Computed values

ordered Hg0.875Zn0.125Te in Pm, no. 6 / r2SCAN meta-GGA / computed gap between filled and empty levels 0.000 eV